At the r2SCAN with HSE06's shift level, amorphous Al58Si34Ti8 oxide (remark: a learned potential made the glass) shows a calculated Tauc band gap of 4.44 eV and an index of refraction (n) for 633 nm light of 1.672.
At the r2SCAN with HSE06's shift level, a-Si0.94Li0.06O1.91 (remark: a learned potential made the glass) shows a calculated Tauc band gap of 7.76 eV and an index of refraction (n) for 633 nm light of 1.468.
According to r2SCAN with HSE06's shift, amorphous Si53Ca36Al11 oxynitride with 48% N (remark: a learned potential made the glass) has a calculated Tauc band gap of 4.85 eV and an index of refraction (n) for 633 nm light of 1.852.
At the r2SCAN with HSE06's shift level, a-Si0.8B0.2O1.9 (remark: a learned potential made the glass) shows a calculated Tauc band gap of 8.20 eV and an index of refraction (n) for 633 nm light of 1.464.
At the r2SCAN with HSE06's shift level, amorphous Hf58La21Si21 oxide (remark: a learned potential made the glass) shows a calculated Tauc band gap of 5.73 eV and an index of refraction (n) for 633 nm light of 1.979.
At the r2SCAN with HSE06's shift level, a-Ge0.42S0.3Se0.28 (remark: a learned potential made the glass; this method failed a lab check: Tauc gap, between like materials) shows a calculated Tauc band gap of 1.53 eV.
At the r2SCAN with HSE06's shift level, amorphous hafnium yttrium oxynitride (Y/(Hf+Y) = 0.47, N/(N+O) = 0.22) (remark: a learned potential made the glass) shows a calculated Tauc band gap of 3.68 eV and an index of refraction (n) for 633 nm light of 2.199.
At the r2SCAN with HSE06's shift level, a-Si0.71K0.29O1.57 (remark: a learned potential made the glass) shows a calculated Tauc band gap of 6.13 eV and an index of refraction (n) for 633 nm light of 1.468.
According to r2SCAN with HSE06's shift, a-Te0.49Sb0.4Ge0.11 (remark: a learned potential made the glass; this method failed a lab check: Tauc gap, between like materials) has a calculated Tauc band gap of 0.526 eV.
At the r2SCAN with HSE06's shift level, amorphous Ta50Zr34Hf16 oxide (remark: a learned potential made the glass) shows a calculated Tauc band gap of 4.74 eV and an index of refraction (n) for 633 nm light of 2.125.
At the r2SCAN with HSE06's shift level, amorphous Ti50Te50 oxide (remark: a learned potential made the glass) shows a calculated Tauc band gap of 3.75 eV and an index of refraction (n) for 633 nm light of 2.257.
At the r2SCAN with HSE06's shift level, amorphous Sn80Zr12In8 oxide (remark: a learned potential made the glass) shows a calculated Tauc band gap of 2.65 eV and an index of refraction (n) for 633 nm light of 2.073.
According to r2SCAN with HSE06's shift, a-Ti0.51Mg0.49O1.51 (remark: a learned potential made the glass) has a calculated Tauc band gap of 4.35 eV and an index of refraction (n) for 633 nm light of 2.074.
According to r2SCAN with HSE06's shift, a-Al0.35Si0.35K0.25Sr0.05O1.4 (remark: a learned potential made the glass) has a calculated Tauc band gap of 5.82 eV and an index of refraction (n) for 633 nm light of 1.514.
At the r2SCAN with HSE06's shift level, amorphous silicon magnesium oxynitride (Mg/(Si+Mg) = 0.15, N/(N+O) = 0.19) (remark: a learned potential made the glass) shows a calculated Tauc band gap of 6.07 eV and an index of refraction (n) for 633 nm light of 1.602.
At the r2SCAN with HSE06's shift level, a-Se0.61Sb0.23Ge0.16 (remark: a learned potential made the glass; this method failed a lab check: Tauc gap, between like materials) shows a calculated Tauc band gap of 1.52 eV.
According to r2SCAN with HSE06's shift, a-Al0.45Si0.43P0.12O1.84 (remark: a learned potential made the glass) has a calculated Tauc band gap of 6.66 eV and an index of refraction (n) for 633 nm light of 1.536.
At the r2SCAN with HSE06's shift level, a-Sn0.73Ga0.21Zr0.06O1.9 (remark: a learned potential made the glass) shows a calculated Tauc band gap of 2.68 eV and an index of refraction (n) for 633 nm light of 2.062.
At the r2SCAN with HSE06's shift level, amorphous silicon aluminum magnesium boron oxynitride (Al/(Si+Al+Mg+B) = 0.15, Mg/(Si+Al+Mg+B) = 0.13, B/(Si+Al+Mg+B) = 0.11, N/(N+O) = 0.6) (remark: a learned potential made the glass) shows a calculated Tauc band gap of 4.98 eV and an index of refraction (n) for 633 nm light of 1.840.
At the r2SCAN with HSE06's shift level, amorphous silicon calcium oxynitride (Ca/(Si+Ca) = 0.09, N/(N+O) = 0.39) (remark: a learned potential made the glass) shows a calculated Tauc band gap of 5.42 eV and an index of refraction (n) for 633 nm light of 1.710.
According to r2SCAN with HSE06's shift, a-Al0.86Y0.14Ox (remark: a learned potential made the glass) has a calculated Tauc band gap of 5.77 eV and an index of refraction (n) for 633 nm light of 1.714.
According to r2SCAN with HSE06's shift, amorphous Si61B26Mg13 oxide (remark: a learned potential made the glass) has a calculated Tauc band gap of 7.07 eV and an index of refraction (n) for 633 nm light of 1.481.
According to r2SCAN with HSE06's shift, amorphous Ge31Sb19Se44Te6 (remark: a learned potential made the glass; this method failed a lab check: Tauc gap, between like materials) has a calculated Tauc band gap of 0.825 eV.
At the r2SCAN with HSE06's shift level, a-Hf0.77Si0.23Ox (remark: a learned potential made the glass) shows a calculated Tauc band gap of 5.69 eV and an index of refraction (n) for 633 nm light of 1.951.